Formula  Space group  Case  Theory  Remark  Result
tetragonal BaTiO3  P4mm  interstitial Ru  HSE06  the perfect host is probably unstable at 0 K; a lower state may be missing; less sure for a partly filled d or f shell; the host's gap is unsure; this method missed its lab check  (4+/3+) CTL above the VBM 0.80 eV; (4+/3+) CTL below the CBM 2.57 eV; (3+/2+) CTL above the VBM 1.82 eV; (3+/2+) CTL below the CBM 1.55 eV; (2+/+) CTL above the VBM 2.10 eV; (2+/+) CTL below the CBM 1.26 eV
α-Al2O3  R-3c  vacancy of Al, in its lowest form at each charge  HSE06  not checked against measurements  (2-/3-) CTL above the VBM 1.88 eV; linear pressure coefficient of ε(-2/-3) − E_VBM 8 meV/GPa; d[EC − ε(-2/-3)]/dP 43 meV/GPa
wurtzite CdSe  P63mc  Ta on Cd's site  HSE06  spin-orbit coupling matters here, and is left out; less sure for a partly filled d or f shell  (3+/2+) CTL above the VBM 0.65 eV; (3+/2+) CTL below the CBM 0.94 eV; (2+/+) CTL above the VBM 1.06 eV; (2+/+) CTL below the CBM 0.53 eV
iron adatom on a free-standing trigonal-prismatic (2H) WS2 monolayer  -  -  HSE06  such values missed their lab check  (+/0) CTL above the VBM 1.58 eV; (+/0) CTL below the CBM 0.78 eV; (+1/0) charge transition level relative to the vacuum level -4.53 eV
interstitial N atom located within the sheet of suspended monolayer WSi2N4  -  -  HSE06  the same atoms are lower as another defect; a charge is only barely stable; such values missed their lab check  (+/0) CTL above the VBM 0.08 eV; (+/0) CTL below the CBM 2.56 eV; (+1/0) charge transition level relative to the vacuum level -5.40 eV
vacant Sn site in free-standing monolayer 1T-SnSe2  -  -  HSE06  the carrier is lower when delocalised; such values missed their lab check  (-/2-) CTL above the VBM 1.84 eV; (-/2-) CTL below the CBM -0.32 eV; (-1/-2) charge transition level relative to the vacuum level -4.73 eV
monoclinic scandium aluminum nitride ScAl7N8  #8  W_i defect, alloy with ordered site occupancies  DD-RSH-CAM  a lower state may be missing; spin-orbit coupling matters here, and is left out; less sure for a partly filled d or f shell; an unsure finite-size correction; this method missed its lab check  (6+/5+) CTL above the VBM 1.05 eV; (6+/5+) CTL below the CBM 4.96 eV
free-standing 2H-phase MoTe2 monolayer with one Te atom replaced by SH  -  -  dielectric-dependent range-separated hybrid r2SCAN  the defect holds the carrier little better than the perfect sheet does; such values missed their lab check  (-/2-) CTL above the VBM 2.18 eV; (-/2-) CTL below the CBM -0.28 eV; (-1/-2) charge transition level relative to the vacuum level -3.22 eV